DFT results

Compound, Symmetry, System, Method, Remark, Result
SiH2I2 adsorption complex on clean Mo(110), -, "coverage 0.89 per nm², reacted: split into Si (on Mo), 2 × H (on Mo) and 2 × I (on Mo), 2 Si-H and 2 I-Si bonds opened", r2SCAN+rVV10, -, shortest bond from adsorbate I to surface Mo 2.82 Å; shortest bond from adsorbate Si to surface Mo 2.43 Å; shortest bond from adsorbate H to surface Mo 1.93 Å
adsorbed layer of F atoms on Ru(0001), -, surface cell area 1.02 nm², optB88-vdW//rev-vdW-DF2, "a forced packing, past saturation", "mean reaction energy per adsorbate for forming the adlayer from F2(g), at 23.6 nm⁻² -1.56 eV"
gas-phase dissociation ZnCl(iPr-amd)⁻ → Zn(iPr-amd)⁻ + Cl, -, "iPr-amd: N,N'-diisopropylacetamidinato", ωB97M-V//ωB97X-D3(BJ), not checked against measurements, reaction energy for dissociation at 0 K 3.87 eV
gaseous Hthd, -, "name: 2,2,6,6-tetramethyl-3,5-heptanedione (enol)", B2GP-PLYP-D3(BJ)//ωB97X-D3(BJ), -, ionization energy without geometry relaxation 8.77 eV; adiabatic ionisation energy 8.36 eV
EI fragmentation ZrH3(SH) + e⁻ → [SH]⁺ + ZrH3 + 2e⁻ (gas phase), -, -, B2GP-PLYP-D3(BJ)//ωB97X-D3(BJ), not checked against measurements, thermochemical reaction threshold ΔE(0 K) 14.36 eV
Cl_O in amorphous In-Ga-Zn-O (In:Ga:Zn = 4:2:3), -, "O site, pre-defect bonds to In of 2.05/2.10/2.11 Å, EF = EC, vs. ½Cl2 and ½O2", HISS, a learned potential made the glass; not checked against measurements; one site in one model; includes a lasting rearrangement of the glass, energy of formation for charge state -1 3.38 eV
amorphous ternary oxide containing indium and zinc in a mole ratio of 1 to 1, -, "O atom (bonded to 2 In and 2 Zn; 3.47 Å from the defect) at interstitial H (charge +1; as a hydroxyl; nearest metals Zn at 2.4 Å, In at 2.5 Å, Zn at 2.6 Å, In at 2.7 Å and Zn at 2.7 Å)", r2SCAN, such values missed their lab check; a learned potential made the glass; includes a lasting rearrangement of the glass, nuclear quadrupole coupling constant C_Q of ¹⁷O -2.70 MHz; asymmetry parameter η of the electric field gradient tensor 0.64
hydroxylated monoclinic HfO2 (-111) facet with 2.3 terminal OH and 2.3 μ-OH groups per nm², -, "surface O atom (bonded to 2 H and Hf; donating an H bond to Cl; 0.4 Å above the adsorbate-free surface's top heavy atom) beside intact adsorbed TaCl5, surface coverage 0.76 nm⁻²", HSE06 ΔSCF on r2SCAN+rVV10 geometries, "its lab check passed, but had no case like this; a bond of the surface opens", O 1s core-electron binding energy (CEBE) from the adsorbate-free substrate's vacuum level on a scale anchored to one measured line 538.88 eV; O 1s CLS relative to the substrate component 3.68 eV
cyclo[C(CH3)(SiH3)CHCHCHCH]* → cyclo[C(CH3)(SiH2)CHCHCHCH]* + H* on Si-terminated PtSi(011) (b < a < c), -, -, rev-vdW-DF2, "the barrier may be too low, as DFT didn't follow the whole path", "Si–H distance in the transition state, breaking bond 1.78 Å; magnitude of the imaginary vibrational wavenumber at the saddle point, slab kept rigid 85 cm⁻¹; net atomic Bader charges summed over the adsorbate in the transition state -0.79 e; zero-point vibrational energy correction to the forward reaction barrier -0.04 eV"
aqueous In-P scission with HF as the etching species (In(OH)2(H2O)-PH2 cluster for InP), -, "no further explicit waters, etchant at 1 mol/L, a path on which the metal first binds the new group", DLPNO-CCSD(T)/CBS//B3LYP-D4 plus ωB97M-V/SMD solvation, this method missed its lab check; includes the metal's uptake of water; the metal may hold too few waters, ΔG of the product complex vs. separated reactants (25 °C) 6.2 kJ/mol
glassy InGaZnO4, -, "O atom (of a hydroxyl; neighbours Ga at 1.91 Å (which has 4 O), In at 2.21 Å (6 O); H at 0.974 Å; 0.97 Å from the defect) at interstitial H (charge -1; as a hydroxyl; nearest metals Ga at 2.5 Å, Ga at 2.7 Å, In at 2.7 Å, Zn at 2.7 Å and Ga at 2.8 Å)", r2SCAN ΔSCF, "a learned potential made the glass; it may ionize in a larger cell; metals trap two of the electrons, and in HSE06 such forms are almost never as stable as charge +1; includes a lasting rearrangement of the glass; without the cell's charged background, about 0.2 eV higher per unit of positive charge", "EB(O 1s) − ⟨EB(O 1s, defect-free film)⟩ 1.61 eV"
amorphous SiO2 with 4.1 OH per nm², -, "C atom (in a molecule with no bond to the surface; bonded to H and 2 C; one of 5 alike) of intact adsorbed SiPh(OMe)3, coverage 0.69 per nm²", PBEsol ΔSCF on r2SCAN+rVV10 geometries, "not checked against measurements; one small patch, and a learned potential made the glass; the surface is metastable, as it has a lower form", "core-level C 1s binding-energy shift (relative to C bonded to H and 2 C in gaseous SiPh(OMe)3, 1.39 and 1.39 Å from its heavy neighbours) -0.63 eV"
"amorphous multicomponent oxide with In, Ga and Zn cations in a mole ratio of 10:1:1", -, "O atom (bonded to 3 In and 1 Zn; 2.80 Å from the defect) at interstitial H (charge +1; as a hydroxyl; nearest metals Zn at 2.2 Å, In at 2.6 Å, In at 2.7 Å, In at 2.8 Å and In at 2.9 Å)", r2SCAN, such values missed their lab check; a learned potential made the glass, nuclear quadrupole coupling constant C_Q of ¹⁷O -2.33 MHz; asymmetry parameter η of the electric field gradient tensor 0.54
polar orthorhombic (Pca21) ZrO2 with Y on 12.5% of the cation sites and Nb on 12.5% of the cation sites, -, "stress-free, one quasi-random Zr24Y4Nb4O64 cell, lowest unconstrained path found for polarization reversal in 32 formula units", HSE06 on r2SCAN+rVV10 geometries, -, calculated energy gap (at the transition state) 4.75 eV
"monoclinic ZrO2(010) slab contacted on both sides by TiN(001), with a surplus of 5.5 O atoms nm⁻²", -, Zr atom (bonded to 8 O at 2.10 to 2.53 Å; 3.2 Å from the defect's centre; 3.0 Å into the monoclinic ZrO2(010) from the electrode's outer plane) at H on O's site (2.0 Å into the monoclinic ZrO2(010) from the electrode's outer plane) in a stack, LAK ΔSCF on r2SCAN geometries, "atoms' shifts narrowly missed their lab check; one small model of the interface; includes a wider rearrangement of the stack; atoms move off their sites; without the defect, a final state screened by an electron from the metal, up to 1 eV under the poorly screened one; a final state screened by an electron from the metal, up to 1 eV under the poorly screened one", Zr 3d core-level shift (CLS) referenced to the same atom in the defect-free cell 0.16 eV
SeF2⁺ + O + 2e⁻ channel in electron ionization of gaseous SeOF2, -, -, r2SCAN-D4//ωB97X-D3(BJ), not checked against measurements, thermochemical reaction threshold ΔE(0 K) 14.44 eV
CsCl-type RuAl, -, rhenium-for-ruthenium substitution, RPBE, not checked against measurements, isotropic elastic dipole (positive for lattice expansion) 2.1 eV
ordered Hf0.5Zr0.5O2, Pc, "gallium–nitrogen complex (Ga_Hf–N_O), polar orthorhombic phase, Hf and Zr in alternate (001) planes, charge +2, at a 4-fold site of O, C1 symmetry, local vibrational mode: the only one", HSE06 at r2SCAN's lattice, "its lab check passed, but had no case like this", harmonic frequency 1011 cm⁻¹
free pair of neutral palladium and cadmium atoms, -, most stable electronic state found, scalar-relativistic r2SCAN, -, energy separation of the two lowest-lying electronic configurations found at an internuclear distance of 1.2 Å 0.16 eV; energy separation of the two lowest-lying electronic configurations found at an internuclear distance of 1.3 Å 0.57 eV
β-Ga2O3 (C2/m) with Nb on 2.5% of the Ga sites (9.5×10²⁰ cm⁻³), -, "periodic array of neutral dopants, site beside 6 O, at the undoped r2SCAN lattice, site symmetry m, no spin-orbit coupling", LAK on r2SCAN geometries, "not checked against measurements; dopant states pin the Fermi level, so the carrier count is an estimate", Fermi level position above the CBM 0.660 eV
Si(100)(2×1) with two H atoms per dimer (one on each Si), -, "etch step F2(g) → F (on a further Si) + F (on the site's own Sn and its neighbour Si), with the surface's Sn-Si parted (the first reaction of F2 near the Sn-Si back bond of (*Si)2(*SiH)SnH; Sn in place of the reacting Si atom), 1.18 nm² surface cell", r2SCAN+rVV10, not checked against measurements, energy of reaction (infinitely separated reactants to product) -6.13 eV
"GaN (wurtzite, P6_3mc)", -, "film orientation (0001), biaxial strain +1%, switching path: uniform, via layered hexagonal", r2SCAN, the same calculation in r2SCAN+rVV10 missed its lab check; real films switch at far lower fields, "intrinsic switching field from the maximum slope of the energy path, forward 43.3 MV/cm; intrinsic coercive field for backward switching, from the steepest slope of the energy path 43.2 MV/cm"
amorphous ternary oxide containing gallium and zinc in a mole ratio of 5 to 1, -, "O atom (bonded to 2 Ga and 1 Zn; to 3 Ga and 1 Zn without the defect; 3.19 Å from the defect) at an O vacancy (charge 0; the missing O was bonded to 2 Ga and 2 Zn; nearest metals Zn at 1.6 Å, Ga at 1.6 Å, Zn at 2.2 Å, Ga at 2.3 Å and Ga at 3.2 Å)", LAK on r2SCAN geometries, such values missed their lab check; a learned potential made the glass, nuclear quadrupole coupling constant C_Q of ¹⁷O 4.90 MHz
NiSi, Pnma, "vacancy-mediated gallium diffusion, replacing silicon, paired with a silicon vacancy, b the shortest and c the longest axis", r2SCAN, -, Bader charge on Ga in the most stable configuration 0.44 e; magnetic moment of the gallium atom in the minimum-energy configuration 0.0 μ_B; relaxation volume Ω_rel of the lowest-energy state -2.8 Å³; nearest gallium-nickel separation in the lowest-energy state 2.33 Å; nearest gallium-silicon separation in the lowest-energy state 2.60 Å